Relaxed structures from a DFT study of the reaction CH3CH2OH* → CH2CH2OH* + H* on Mo(110) precovered with 1.8 CH2CHCHCH2 per nm²

They can include metastable forms and reference structures, such as a clean host or a free molecule. Learned potentials proposed many of the starting structures, and made any amorphous part.

A slab (C8H12Mo64), relaxed in rev-vdW-DF2 with the first 32 atoms held:
84
Lattice="10.9074 0 0 -3.6358 10.2836 0 0 0 25" pbc="T T F"
Mo 0 0 6
Mo 2.727 0 6
Mo 5.454 0 6
Mo 8.181 0 6
Mo -0.909 2.571 6
Mo 1.818 2.571 6
Mo 4.545 2.571 6
Mo 7.272 2.571 6
Mo -1.818 5.142 6
Mo 0.909 5.142 6
Mo 3.636 5.142 6
Mo 6.363 5.142 6
Mo -2.727 7.713 6
Mo 0 7.713 6
Mo 2.727 7.713 6
Mo 5.454 7.713 6
Mo 0.909 1.285 8.226
Mo 3.636 1.285 8.226
Mo 6.363 1.285 8.226
Mo 9.089 1.285 8.226
Mo 0 3.856 8.226
Mo 2.727 3.856 8.226
Mo 5.454 3.856 8.226
Mo 8.181 3.856 8.226
Mo -0.909 6.427 8.226
Mo 1.818 6.427 8.226
Mo 4.545 6.427 8.226
Mo 7.272 6.427 8.226
Mo -1.818 8.998 8.226
Mo 0.909 8.998 8.226
Mo 3.636 8.998 8.226
Mo 6.363 8.998 8.226
Mo -0.893 2.604 10.444
Mo 7.273 2.566 10.438
Mo 0.008 7.733 10.421
Mo 2.727 7.678 10.435
Mo 2.73 0.016 10.468
Mo 8.181 0.012 10.452
Mo 10.903 0.006 10.462
Mo 1.799 2.583 10.481
Mo 4.554 2.562 10.486
Mo -1.81 5.129 10.478
Mo 3.645 5.13 10.451
Mo 6.361 5.135 10.467
Mo 0.913 5.165 10.477
Mo -2.718 7.716 10.494
Mo 5.471 7.7 10.463
Mo 1.818 10.268 10.457
Mo 3.689 8.9 12.542
Mo 9.086 1.197 12.602
Mo 0.93 1.277 12.607
Mo 3.611 1.313 12.642
Mo 8.147 3.803 12.577
Mo 2.728 3.857 12.607
Mo 5.433 3.865 12.619
Mo 1.87 6.402 12.582
Mo 4.581 6.402 12.626
Mo -1.868 9.029 12.641
Mo 0.953 9.007 12.582
Mo 6.337 1.251 12.698
Mo -0.882 6.46 12.679
Mo 7.255 6.455 12.663
Mo 6.411 9.012 12.717
Mo -0.063 3.864 12.755
C 5.006 0.386 14.422
C 3.812 10.267 14.412
H 3.492 9.149 14.5
C 8.918 0.143 14.586
C 9.473 3.853 14.582
C -1.872 6.352 14.592
C -1.29 7.7 14.581
H 1.233 9.549 14.616
H 8.344 3.757 14.681
C 6.358 0.831 14.84
C -0.961 5.221 14.767
H 7.946 6.219 14.835
H -2.047 8.504 14.785
H 4.186 0.927 14.946
H 5.754 9.448 14.875
H -0.989 3.082 15.225
H -0.383 7.854 15.18
H 9.271 0.888 15.319
H -0.081 5.383 15.399
H 6.489 1.637 15.566
